DFT results

Compound & Case & Method & Remark & E(+2/+1) − E$_V$ in terms of the 4H-SiC valence band edge [eV] & Depth of the +2/+1 charge transition level below the conduction band edge of 4H-SiC [eV] & (+2/+1) charge transition level above the VBM of amorphous SiO$_2$ [eV] & E$_C$ − E$_t$ (+2/+1, a-SiO$_2$) [eV] \\
\hline
C interstitial near the 4H-SiC(11$\bar{2}$0)/nitrided SiO$_2$ interface & 5.3 Å into the amorphous SiO2 from interface 2, bonded to 1 O + 1 Si at charge +2, bonded to 1 O + 2 Si at charge -1 & HSE06 & one site in one model; a metastable level; includes a wider rearrangement of the stack; this method missed its lab check & 0.45 & 2.68 & 3.02 & 4.45 \\